B2 AuTi (Pm-3m, no. 221) | PBE | total magnetic moment per atom 0.48 μB/atom